Compound  Space group  System  Theory  Remark  Formation energy [eV]
WRu2Zn  No. 225  neutral zinc vacancy (V(Zn)), 32 atoms per supercell, pure elements as reference  r²SCAN  -  2.11
VMnFeCo  No. 216  neutral cobalt vacancy (Vac(Co)), 32 atoms per supercell, pure elements as reference  GGA-PBEsol  doubtful  2.42
Ti2Rh5Si  Pbam  neutral Si-on-Rh antisite (next to 6 Rh, 2 Si and 4 Ti), 32-atom cell, from the pure elements  PET-OMAD-S (machine-learned potential)  -  0.39
MgCd3S2Se2  No. 160  neutral cadmium vacancy (V(Cd)) (next to 4 Se), 32 atoms per supercell, pure elements as reference  GGA-PBEsol  doubtful  3.23